Calculated properties

compound & space group & system & theory & result \\
\hline
Bi2TeO6 & Cmce & - & r2SCAN & magnetic moment per atom 0.00 μB per atom \\
CaMnCrO4 & Pc & - & r²SCAN+U & formation energy per atom -2.56 eV atom⁻¹ \\
ZnBe3Te4 & P3m1 & interstitial H & r²SCAN+rVV10, against HSE06's band edges & defect donor level below the conduction band edge 2.15 eV; E$_{A}$ − E$_{V}$ 0.44 eV; deepest defect energy level (above the VBM or below the CBM, whichever is closer) 0.44 eV; ΔE$_{form}$(H_i, q = +1) at the VBM 1.73 eV \\
La$_{7}$SnTa$_{7}$MoO$_{32}$ & P1 & - & r²SCANh & calculated minimum direct energy gap 1.93 eV; calculated band gap including spin-orbit coupling 1.87 eV; mass density 7.47 g/cm3; decomposition energy ΔE$_{d}$ (compound minus competing phases) 47 meV per atom \\
Sc$_{2}$Zr$_{2}$Tl$_{4}$C$_{3}$ & P$\bar{3}$m1 & - & r2SCAN & mass density 8.86 g/cm3; decomposition energy ΔE$_{d}$ (compound minus competing phases) 9 meV per atom; crystal binding energy relative to isolated atoms 5.19 eV atom⁻¹; DOS at the Fermi level 0.20 per eV per atom \\
Ti$_{30}$W$_{7}$N$_{39}$ & P$\bar{3}$1m & rich: N & r2SCAN & surface energy of the most stable facet and termination in the N-rich limit 1.66 J/m^2 \\
MnTa12Mo11O48 & Fmmm & - & r²SCAN+U & rigidity modulus 87 GPa; elastic modulus (E) 231 GPa \\
Sc$_{2}$BrF$_{5}$ & P4/mmm & - & r2SCAN & decomposition energy ΔE$_{d}$ (compound minus competing phases) 23 meV per atom \\
BiTh2TaO8 & I-42m & - & r2SCAN & rigidity modulus 30 GPa; elastic modulus (E) 85 GPa \\
BaLaY$_{4}$O$_{8}$ & Pmn2$_{1}$ & - & PBEsol & rigidity modulus 65 GPa; elastic modulus (E) 168 GPa \\
WAs2Te2 & P3m1 & interstitial H & the study of a defect (r²SCAN+rVV10, against HSE06's band edges) & defect formation enthalpy at mid-gap E$_{F}$ under the growth conditions most favourable to the defect 1.31 eV \\
Ga(NH$_{2}$)F$_{2}$ & Cc & - & r2SCAN & hole self-trapping energy 1.66 eV; self-trapped hole level depth 4.47 eV \\
MoSeS & P-3m1 & - & r²SCAN+rVV10 & magnetic moment per atom 0.00 μB per atom \\
Cu$_{9}$Nb$_{8}$O$_{24}$ (112) & C2/m & - & r2SCAN & surface energy per unit area 0.72 J/m^2 \\
KBaCeTaO$_{6}$ & F$\bar{4}$3m & - & r²SCANh & formation energy per atom -3.20 eV atom⁻¹ \\
Sr2Cd2As2S & R-3m & - & r²SCAN+rVV10 & mass density 5.31 g/cm3; decomposition energy ΔE$_{d}$ (compound minus competing phases) 10 meV per atom; crystal binding energy relative to isolated atoms 3.51 eV atom⁻¹ \\